PBEsol+U run on ordered Cu2MgSi0.5Ge0.5Se2S2 (space group Amm2) (remark: doubtful: it includes the strain energy of another functional's geometry) finished: energy relative to the composition-weighted average of Cu4Mg2SiGeS8 and Cu4Mg2SiGeSe8 in their Amm2 forms = 6.753 meV/atom